formula  space group  theory  calculated direct band gap [eV]
Al6N5As  R3  TASK  3.627